Relaxed structures from a DFT study of Cd on Zn's site at the perfect screw dislocation in ZnTe (F-43m)

They can include metastable forms and reference structures, such as a clean host or a free molecule. Learned potentials proposed many of the starting structures, and made any amorphous part.

The defect in the dipole's cell (CdTe288Zn287, charge +2), relaxed in r2SCAN:
576
Lattice="22.9788 -21.1906 2.1604 22.2197 21.1906 -2.162 0 0 17.2967" pbc="T T T"
Zn 32.447 11.054 -1.02
Te 14.887 10.085 -0.878
Zn 14.901 7.435 -0.751
Zn 29.923 7.586 -0.774
Te 29.93 10.223 -0.789
Zn 17.388 10.961 -0.702
Te 17.385 13.607 -0.708
Zn 27.393 14.6 -0.668
Te 19.931 6.578 -0.56
Te 27.438 6.678 -0.572
Te 22.411 10.141 -0.604
Zn 24.903 11.052 -0.627
Te 24.897 13.7 -0.585
Zn 19.874 14.515 -0.585
Zn 22.418 7.493 -0.521
Zn 19.958 3.93 -0.362
Zn 27.447 4.04 -0.386
Te 19.853 17.163 -0.446
Zn 22.332 18.082 -0.397
Te 24.981 3.107 -0.294
Te 22.24 20.726 -0.113
Te 22.623 -0.462 0.068
Zn 17.653 0.377 0.066
Zn 25.08 0.473 0.058
Te 15.21 -0.551 0.155
Te 29.993 -0.423 0.171
Te 6.104 3.157 0.342
Zn 22.712 -3.107 0.351
Te 27.742 -3.941 0.46
Zn 38.783 3.895 0.495
Zn 15.228 -3.171 0.569
Zn 30.256 -3.091 0.576
Zn 8.551 4.102 0.648
Te 36.27 3.072 0.776
Te 8.592 6.724 0.771
Te 32.821 -7.49 0.867
Zn 12.744 -6.671 0.968
Te 12.741 -4.038 0.972
Zn 33.724 7.505 1.002
Te 11.112 10.144 1.027
Zn 35.337 -6.644 1.13
Te 35.331 -4.004 1.091
Zn 11.122 7.494 1.134
Te 33.714 10.153 1.1
Zn 13.624 10.987 1.248
Te 10.223 -7.487 1.251
Te 13.687 2.947 1.417
Te 16.161 6.533 1.449
Te 31.195 6.729 1.368
Zn 28.666 11.095 1.398
Zn 16.124 14.472 1.445
Zn 37.836 -3.181 1.544
Zn 7.661 -3.082 1.544
Zn 31.157 4.11 1.503
Te 18.651 10.088 1.477
Te 26.171 10.192 1.527
Te 28.668 13.742 1.466
Zn 16.171 3.87 1.647
Zn 18.654 7.437 1.578
Zn 26.173 7.547 1.591
Zn 21.143 10.999 1.553
Te 21.138 13.649 1.575
Zn 23.629 14.559 1.591
Te 5.149 -3.938 1.657
Te 23.688 6.631 1.653
Te 23.601 17.209 1.741
Te 21.242 3.06 1.836
Te 28.711 3.155 1.794
Zn 23.715 3.987 1.845
Te 37.869 -0.579 2.042
Te 7.419 -0.413 1.967
Zn 40.288 0.379 2.065
Zn 2.476 0.475 2.064
Zn 13.814 0.319 2.214
Zn 21.369 0.425 2.201
Te 18.913 -0.506 2.252
Te 26.327 -0.424 2.262
Zn 28.762 0.543 2.281
Zn 24.086 -17.201 2.445
Zn 9.678 0.697 2.45
Te 21.613 -18.132 2.452
Te 23.98 -3.977 2.537
Zn 18.968 -3.15 2.548
Zn 4.837 4.044 2.518
Te 24.061 -14.557 2.635
Zn 26.466 -3.07 2.584
Te 40.086 3.004 2.586
Zn 19.042 -13.738 2.71
Zn 26.545 -13.641 2.7
Zn 21.525 -10.183 2.731
Te 21.518 -7.533 2.705
Zn 24.007 -6.627 2.691
Te 16.493 -4.059 2.721
Te 16.55 -14.636 2.843
Te 19.034 -11.088 2.806
Te 26.547 -10.994 2.759
Te 29.047 -7.447 2.817
Zn 16.503 -6.701 2.835
Te 31.572 -3.918 2.805
Te 9.864 3.255 2.84
Zn 29.042 -10.095 2.892
Te 34.256 -0.48 2.95
Zn 14.011 -10.208 3.031
Zn 31.559 -6.577 2.984
Zn 35.02 3.985 3.04
Te 14.006 -7.564 3.096
Te 34.989 6.623 3.125
Zn 11.496 -3.096 3.166
Zn 34.101 -3.076 3.239
Te 36.597 -7.558 3.328
Zn 32.447 11.055 3.306
Te 11.642 -0.502 3.43
Te 12.39 6.579 3.351
Te 14.886 10.086 3.442
Zn 8.96 -6.577 3.46
Zn 12.432 3.926 3.467
Te 29.93 10.224 3.537
Te 8.97 -3.919 3.633
Te 32.464 3.266 3.638
Zn 14.901 7.436 3.571
Zn 29.923 7.587 3.556
Zn 17.388 10.957 3.623
Te 17.388 13.603 3.617
Te 39.098 -4.081 3.714
Te 22.411 10.141 3.72
Zn 24.904 11.051 3.697
Te 24.897 13.7 3.739
Zn 19.876 14.512 3.739
Zn 27.394 14.599 3.657
Te 19.931 6.577 3.764
Te 27.438 6.68 3.754
Zn 22.419 7.493 3.803
Zn 41.57 -3.156 3.889
Zn 3.868 -3.071 3.86
Te 17.482 3.004 3.871
Zn 27.446 4.043 3.942
Te 19.857 17.16 3.879
Zn 22.335 18.08 3.928
Zn 32.297 0.7 3.979
Te 24.981 3.109 4.032
Zn 19.958 3.93 3.963
Te 41.534 -0.513 4.202
Te 3.729 -0.425 4.189
Zn 36.416 0.319 4.232
Zn 43.982 0.427 4.248
Zn 6.165 0.542 4.186
Te 22.25 20.724 4.218
Te 22.622 -0.461 4.394
Zn 17.653 0.377 4.391
Zn 25.078 0.475 4.387
Te 15.21 -0.551 4.479
Te 30.039 -0.41 4.484
Te 25.352 -18.081 4.583
Zn 20.339 -17.254 4.653
Te 20.234 -4.02 4.722
Zn 22.713 -3.106 4.677
Te 6.104 3.157 4.666
Te 20.311 -14.606 4.848
Zn 22.797 -13.691 4.81
Te 27.753 -3.934 4.783
Zn 38.77 3.87 4.81
Te 27.811 -14.508 4.863
Te 22.791 -11.042 4.888
Zn 25.281 -10.134 4.914
Te 25.278 -7.484 4.867
Zn 20.256 -6.669 4.865
Zn 15.228 -3.17 4.893
Zn 30.266 -3.081 4.898
Zn 15.291 -13.742 5.046
Zn 17.773 -10.217 4.986
Te 17.768 -7.571 4.986
Zn 27.773 -6.587 4.952
Zn 8.551 4.102 4.971
Zn 30.296 -13.606 5.069
Te 30.306 -10.968 5.078
Te 36.285 2.947 5.051
Te 8.591 6.724 5.095
Te 15.274 -11.094 5.164
Te 32.821 -7.49 5.19
Zn 32.823 -10.141 5.307
Zn 12.744 -6.671 5.293
Te 12.741 -4.037 5.297
Zn 33.721 7.516 5.341
Te 35.339 -4.029 5.435
Te 11.112 10.143 5.351
Te 33.713 10.16 5.432
Zn 35.341 -6.663 5.461
Zn 11.121 7.493 5.458
Te 10.223 -7.487 5.576
Zn 13.626 10.979 5.574
Te 13.686 2.946 5.741
Te 31.195 6.726 5.696
Zn 28.666 11.094 5.724
Zn 31.159 4.104 5.832
Te 16.16 6.533 5.772
Te 18.652 10.085 5.801
Te 28.667 13.741 5.791
Zn 16.123 14.478 5.764
Zn 37.831 -3.175 5.858
Zn 7.661 -3.082 5.868
Zn 18.654 7.435 5.901
Zn 26.173 7.548 5.917
Te 26.17 10.192 5.852
Zn 21.143 10.998 5.877
Te 21.139 13.648 5.899
Zn 23.629 14.558 5.915
Te 5.149 -3.938 5.982
Zn 16.17 3.87 5.97
Te 23.687 6.632 5.978
Te 28.712 3.154 6.119
Te 23.602 17.208 6.066
Te 21.241 3.061 6.162
Zn 23.715 3.988 6.171
Te 37.815 -0.558 6.286
Te 7.418 -0.413 6.291
Zn 40.256 0.377 6.375
Zn 2.483 0.475 6.392
Zn 13.813 0.318 6.538
Zn 21.369 0.426 6.527
Te 18.913 -0.505 6.577
Te 26.341 -0.423 6.581
Zn 28.782 0.539 6.593
Te 21.62 -18.129 6.778
Zn 24.09 -17.199 6.77
Zn 9.677 0.696 6.774
Zn 4.838 4.044 6.843
Te 23.984 -3.976 6.861
Zn 18.968 -3.15 6.873
Zn 26.47 -3.069 6.907
Te 40.08 3.001 6.908
Te 24.063 -14.555 6.96
Zn 19.036 -13.747 7.034
Zn 26.547 -13.639 7.025
Te 21.519 -7.534 7.028
Zn 24.008 -6.626 7.015
Te 16.493 -4.059 7.046
Te 19.032 -11.095 7.13
Te 26.547 -10.993 7.084
Zn 21.523 -10.186 7.055
Te 29.047 -7.447 7.141
Te 31.572 -3.921 7.129
Te 16.543 -14.657 7.166
Zn 29.042 -10.094 7.216
Zn 16.504 -6.701 7.16
Te 9.863 3.254 7.165
Zn 31.56 -6.579 7.308
Te 34.237 -0.49 7.278
Zn 35.039 3.929 7.327
Zn 14.011 -10.206 7.359
Te 14.006 -7.563 7.422
Te 34.993 6.581 7.435
Zn 11.496 -3.096 7.49
Zn 34.1 -3.081 7.57
Zn 32.445 11.056 7.636
Te 36.601 -7.568 7.657
Te 12.39 6.577 7.674
Zn 8.96 -6.578 7.785
Te 11.641 -0.503 7.754
Zn 12.432 3.925 7.791
Te 14.887 10.082 7.769
Zn 14.901 7.432 7.896
Zn 29.924 7.582 7.884
Te 29.929 10.22 7.863
Zn 17.389 10.956 7.945
Te 17.388 13.601 7.935
Te 39.097 -4.072 8.027
Te 8.969 -3.92 7.958
Te 32.472 3.251 7.961
Te 22.41 10.141 8.045
Zn 24.902 11.052 8.022
Zn 27.392 14.6 7.981
Te 19.93 6.578 8.089
Te 27.437 6.678 8.079
Zn 22.417 7.494 8.127
Te 24.896 13.7 8.064
Zn 19.875 14.512 8.062
Zn 41.571 -3.156 8.211
Zn 3.869 -3.072 8.184
Te 17.481 3.005 8.195
Te 19.855 17.16 8.202
Zn 32.294 0.687 8.333
Zn 19.957 3.931 8.287
Zn 27.448 4.04 8.269
Zn 22.334 18.08 8.251
Te 24.982 3.107 8.357
Te 41.517 -0.513 8.511
Te 3.732 -0.426 8.516
Zn 36.408 0.313 8.526
Zn 6.167 0.542 8.511
Te 22.242 20.724 8.538
Zn 43.97 0.425 8.566
Te 22.628 -0.461 8.716
Zn 17.651 0.378 8.715
Zn 25.087 0.473 8.708
Te 15.209 -0.552 8.804
Te 30.031 -0.417 8.811
Te 25.354 -18.081 8.908
Zn 20.335 -17.258 8.975
Te 20.234 -4.022 9.045
Zn 22.712 -3.106 8.999
Te 6.103 3.156 8.991
Zn 22.795 -13.693 9.134
Te 27.751 -3.937 9.107
Zn 38.765 3.865 9.133
Te 20.308 -14.61 9.172
Te 27.811 -14.508 9.188
Te 22.789 -11.044 9.212
Zn 25.279 -10.136 9.238
Te 25.276 -7.486 9.191
Zn 20.254 -6.671 9.189
Zn 15.227 -3.171 9.218
Zn 30.265 -3.086 9.224
Zn 17.77 -10.223 9.309
Te 17.766 -7.575 9.309
Zn 27.771 -6.59 9.276
Zn 8.551 4.101 9.296
Zn 15.285 -13.756 9.367
Zn 30.296 -13.607 9.393
Te 30.305 -10.969 9.402
Te 36.285 2.936 9.374
Te 8.591 6.722 9.419
Te 15.272 -11.105 9.486
Te 32.82 -7.493 9.515
Zn 32.822 -10.143 9.631
Zn 12.744 -6.671 9.619
Te 12.741 -4.038 9.621
Zn 33.726 7.493 9.652
Te 11.111 10.139 9.674
Zn 35.341 -6.674 9.786
Te 35.341 -4.041 9.759
Zn 11.121 7.49 9.782
Te 33.714 10.143 9.751
Te 10.222 -7.486 9.903
Zn 13.625 10.974 9.899
Te 31.198 6.712 10.02
Zn 28.664 11.095 10.047
Te 13.686 2.947 10.066
Te 16.16 6.533 10.098
Te 18.65 10.089 10.127
Te 28.666 13.742 10.115
Zn 16.124 14.466 10.084
Zn 37.831 -3.184 10.176
Zn 7.661 -3.082 10.193
Zn 31.169 4.087 10.161
Zn 18.653 7.438 10.227
Zn 26.171 7.547 10.24
Te 26.169 10.192 10.176
Zn 21.142 10.999 10.202
Te 21.137 13.649 10.224
Zn 23.627 14.559 10.24
Te 5.149 -3.938 10.307
Zn 16.17 3.87 10.295
Te 23.685 6.631 10.302
Te 28.715 3.149 10.444
Te 23.6 17.209 10.391
Te 21.24 3.06 10.485
Zn 23.714 3.987 10.494
Te 37.82 -0.566 10.57
Te 7.419 -0.413 10.617
Zn 40.258 0.375 10.694
Zn 2.478 0.474 10.715
Zn 21.368 0.424 10.847
Te 18.913 -0.507 10.899
Te 26.341 -0.425 10.907
Zn 13.813 0.319 10.863
Zn 28.784 0.535 10.924
Te 21.615 -18.132 11.101
Zn 24.087 -17.201 11.094
Zn 9.677 0.696 11.1
Te 23.98 -3.978 11.184
Zn 18.968 -3.151 11.196
Zn 26.466 -3.071 11.229
Te 40.076 2.998 11.233
Zn 4.835 4.042 11.167
Te 24.061 -14.557 11.284
Zn 26.545 -13.641 11.349
Zn 24.005 -6.629 11.338
Zn 19.032 -13.751 11.358
Te 26.545 -10.995 11.408
Zn 21.52 -10.188 11.379
Te 21.517 -7.537 11.352
Te 16.493 -4.061 11.369
Te 16.541 -14.661 11.49
Te 19.03 -11.098 11.454
Zn 29.04 -10.097 11.54
Te 29.045 -7.45 11.465
Zn 16.502 -6.704 11.483
Te 31.572 -3.923 11.454
Te 9.864 3.255 11.489
Zn 31.557 -6.581 11.631
Te 34.232 -0.493 11.557
Zn 14.009 -10.213 11.68
Te 14.005 -7.569 11.745
Zn 35.033 3.922 11.657
Zn 11.496 -3.096 11.815
Te 34.993 6.575 11.759
Zn 34.103 -3.084 11.887
Te 36.6 -7.575 11.982
Te 12.39 6.578 12
Zn 32.445 11.053 11.951
Zn 8.959 -6.576 12.11
Te 11.642 -0.502 12.079
Zn 12.432 3.925 12.116
Te 14.887 10.084 12.096
Zn 14.901 7.434 12.222
Zn 29.922 7.584 12.199
Te 29.929 10.221 12.183
Te 39.1 -4.088 12.338
Te 8.969 -3.918 12.282
Te 32.474 3.226 12.296
Zn 17.387 10.961 12.272
Zn 24.902 11.052 12.346
Te 17.384 13.607 12.266
Zn 27.392 14.6 12.305
Te 19.93 6.578 12.413
Te 27.436 6.677 12.401
Te 22.41 10.141 12.369
Te 24.896 13.7 12.388
Zn 19.873 14.514 12.387
Zn 41.569 -3.157 12.534
Zn 3.867 -3.072 12.509
Te 17.481 3.004 12.52
Zn 22.417 7.494 12.452
Te 19.852 17.161 12.527
Zn 19.957 3.93 12.611
Zn 27.448 4.039 12.59
Zn 22.331 18.08 12.576
Zn 32.334 0.655 12.727
Te 24.981 3.107 12.679
Te 41.513 -0.515 12.832
Te 3.729 -0.426 12.839
Zn 36.41 0.288 12.804
Zn 6.164 0.542 12.835
Zn 43.966 0.422 12.889
Te 22.239 20.724 12.862
Te 22.622 -0.463 13.039
Zn 17.653 0.377 13.038
Zn 25.078 0.472 13.027
Te 15.21 -0.552 13.127
Te 30.038 -0.42 13.14
Te 25.35 -18.083 13.233
Zn 20.331 -17.261 13.3
Zn 22.711 -3.108 13.323
Te 6.103 3.156 13.315
Te 20.232 -4.024 13.369
Te 27.743 -3.941 13.429
Te 20.306 -14.612 13.496
Te 27.808 -14.511 13.512
Zn 22.792 -13.696 13.458
Te 22.786 -11.047 13.536
Te 25.272 -7.489 13.514
Zn 20.253 -6.673 13.513
Zn 15.227 -3.171 13.541
Zn 30.254 -3.089 13.542
Zn 38.76 3.863 13.459
Zn 17.768 -10.225 13.633
Zn 25.277 -10.139 13.561
Te 17.765 -7.577 13.634
Zn 27.767 -6.594 13.598
Zn 8.551 4.101 13.62
Zn 15.284 -13.759 13.69
Zn 30.294 -13.61 13.717
Te 30.303 -10.973 13.726
Te 36.284 2.921 13.701
Te 8.591 6.723 13.744
Te 15.27 -11.108 13.81
Te 32.815 -7.501 13.838
Zn 12.744 -6.672 13.941
Te 12.741 -4.039 13.945
Zn 32.82 -10.149 13.954
Zn 33.722 7.505 13.966
Te 11.111 10.143 14
Zn 35.334 -6.68 14.108
Te 35.334 -4.049 14.079
Zn 11.121 7.493 14.106
Te 33.713 10.152 14.071
Te 10.222 -7.488 14.223
Zn 13.625 10.981 14.226
Te 31.195 6.724 14.337
Te 13.687 2.946 14.39
Te 16.16 6.533 14.422
Zn 28.666 11.095 14.369
Te 28.667 13.741 14.438
Zn 16.121 14.482 14.416
Zn 37.835 -3.214 14.483
Zn 7.66 -3.081 14.517
Zn 31.164 4.103 14.47
Te 18.651 10.089 14.45
Te 26.17 10.192 14.5
Zn 21.142 11 14.526
Te 21.137 13.65 14.548
Te 5.148 -3.938 14.631
Zn 16.17 3.87 14.619
Te 23.687 6.631 14.625
Zn 18.654 7.437 14.551
Zn 26.173 7.547 14.563
Zn 23.627 14.56 14.564
Te 23.6 17.209 14.714
Te 37.809 -0.607 14.843
Te 21.241 3.06 14.809
Te 28.714 3.149 14.765
Zn 23.714 3.987 14.817
Te 7.418 -0.413 14.941
Zn 40.234 0.364 15.013
Zn 2.475 0.474 15.039
Te 18.913 -0.506 15.224
Te 26.327 -0.427 15.227
Zn 13.814 0.318 15.187
Zn 21.369 0.425 15.172
Zn 28.765 0.531 15.235
Te 21.61 -18.134 15.427
Zn 24.082 -17.204 15.419
Zn 9.677 0.696 15.423
Te 23.979 -3.98 15.509
Zn 18.968 -3.151 15.52
Zn 4.837 4.043 15.491
Te 24.058 -14.56 15.608
Zn 26.465 -3.073 15.554
Te 40.065 2.993 15.561
Zn 19.031 -13.752 15.683
Zn 26.542 -13.645 15.673
Te 26.541 -11 15.732
Zn 21.52 -10.189 15.703
Te 21.516 -7.538 15.677
Zn 24.004 -6.63 15.663
Te 16.493 -4.06 15.693
Te 34.045 -0.516 15.732
Te 16.539 -14.663 15.814
Te 19.029 -11.099 15.779
Te 29.034 -7.46 15.789
Zn 16.503 -6.703 15.807
Te 31.538 -3.952 15.774
Te 9.864 3.255 15.813
Zn 29.035 -10.105 15.865
Zn 14.01 -10.21 16.002
Zn 31.546 -6.604 15.957
Zn 35.038 3.95 15.964
Te 14.005 -7.566 16.068
Zn 11.496 -3.096 16.138
Te 34.988 6.599 16.075
Zn 34.05 -3.095 16.18
Te 36.599 -7.565 16.308
Te 12.39 6.579 16.324
Zn 8.96 -6.578 16.432
Te 11.642 -0.503 16.402
Zn 12.432 3.926 16.44
Te 8.969 -3.92 16.605
Te 32.469 3.266 16.61
Te 39.09 -4.068 16.679
Zn 3.867 -3.071 16.833
Te 17.482 3.004 16.844
Zn 41.566 -3.156 16.86
Zn 32.215 0.709 16.913
Te 41.504 -0.511 17.154
Te 3.729 -0.426 17.162
Cd 36.282 0.321 17.2
Zn 43.96 0.423 17.212
Zn 6.165 0.542 17.159
Te 25.351 -18.083 17.556
Zn 20.323 -17.265 17.626
Te 20.233 -4.022 17.693
Te 20.305 -14.614 17.82
Te 27.81 -14.509 17.836
Zn 22.791 -13.697 17.782
Te 25.272 -7.489 17.839
Zn 20.254 -6.671 17.837
Te 22.786 -11.048 17.86
Zn 25.277 -10.139 17.886
Zn 27.766 -6.593 17.925
Zn 15.285 -13.751 18.013
Zn 30.295 -13.606 18.041
Zn 17.77 -10.221 17.957
Te 17.766 -7.573 17.957
Te 15.271 -11.101 18.133
Te 30.306 -10.968 18.051
Zn 32.824 -10.141 18.28
